Ba3Sc2O7 (#139) / LAK / volume 16.2 Å³ per atom
TiRuAl5 (#123), under biaxial strain of -2% in the (001) plane / PET-OMAD-S (machine-learned potential) / volume 15.5 Å³ per atom
CsSnI2Br (Pmmm) / optB88-vdW / volume 44.9 Å³ per atom
Au3Ga (R3) / PBEsol / volume 17.0 Å³ per atom
ThCr2Si2-type BaPd2As2 (I4/mmm), at 1.5 GPa / HSE06 / volume 20.5 Å³ per atom
CoPtNi2Si4 (#6) / PET-OMat-S (machine-learned potential) / volume 12.9 Å³ per atom
V5CrRu4 (#123) / rev-vdW-DF2 / volume 13.1 Å³ per atom
Zr2Ti2CN3 (#160), +2.4% axial strain in the [0001] direction / r²SCAN / volume 11.2 Å³ per atom